Computed values

According to LDA+U, indium vanadate-III (remark: doubtful: it includes the strain energy of another functional's geometry) has a relative energy E_rel (reference: C2/m structure) of -21.80 meV atom⁻¹. According to DFT (r2SCAN), ilmenite magnesium metatitanate has a relative energy E_rel (reference: C2/m structure) of -87.19 meV atom⁻¹. According to rev-vdW-DF2, SnPbS2 [Cm, monoclinic] has a relative energy E_rel (reference: C2/m structure) of -0.09 meV atom⁻¹. At the DFT (r2SCAN) level, AlSn [P-6m2] (remark: doubtful: it includes the strain energy of another functional's geometry) shows a relative energy E_rel (reference: C2/m structure) of 25.00 meV atom⁻¹. According to DFT (LDA), gallium(III) oxide [R-3, rhombohedral] has a relative energy E_rel (reference: C2/m structure) of 26.66 meV atom⁻¹. According to PET-OMat-S+D3(BJ) (machine-learned potential), akimotoite (MgSiO3) [R-3] has a relative energy E_rel (reference: C2/m structure) of -137.0 meV atom⁻¹. According to DFT (LDA), B20 cobalt monogermanide [P2_13, cubic] has a relative energy E_rel (reference: C2/m structure) of 10.34 meV atom⁻¹. At the PET-OMat-S (machine-learned potential) level, NiPd [Pm-3m, cubic] shows a relative energy E_rel (reference: C2/m structure) of 43.06 meV atom⁻¹.